{"compound": "clean (10-10)-oriented InN surface", "system": "reaction Ga (adatom) + In (top layer) → Ga (top layer) + In (adatom) (incorporation of an adatom), 1.61 nm² surface cell", "method": "r2SCAN+rVV10", "mean length of the Ga atom's bonds to the host (as an adatom) [Å]": 2.86, "mean length of the Ga atom's bonds to the host (in the top layer) [Å]": 1.89}
{"compound": "clean Si(001)-2×1, with its top layer of Ge", "system": "neutral Ga atom on Si's site, 2.36 nm² cell", "method": "r2SCAN+rVV10", "mean length of the Ga atom's bonds to the host (in the second atomic layer) [Å]": 2.42, "mean length of the Ga atom's bonds to the host (in the third atomic layer (between the dimer rows)) [Å]": 2.41, "mean length of the Ga atom's bonds to the host (in the third atomic layer (under a dimer row)) [Å]": 2.56, "mean length of the Ga atom's bonds to the host (in the fourth atomic layer (between the dimer rows)) [Å]": 2.41, "mean length of the Ga atom's bonds to the host (in the fourth atomic layer (under a dimer row)) [Å]": 2.41, "mean length of the Ga atom's bonds to the host (in the sixth atomic layer) [Å]": 2.38}